Computed values

Crystal, Symmetry, Case, Functional, Electronic density of states near the Fermi level (within about 0.4 eV) [states/eV per atom]
Hf6C5, R-3m, -, HSE06, 0.366
Hf5Te4, I4/m, "Sn substituting for Hf (13-fold site), 1 in 15", r²SCAN, 0.507